{"compound": "ordered W0.5Mo0.5S2", "system": "sheet", "method": "r²SCAN", "E_vac − E_CBM [eV]": 5.84}
{"compound": "AlB2-type titanium diboride", "space_group": "P6/mmm, No. 191", "system": "under biaxial strain of -1% in the (11-20) plane", "method": "SevenNet-0 (machine-learned potential)", "lowest Γ-point phonon frequency excluding acoustic modes (imaginary reported as negative) [cm⁻¹]": 356.2}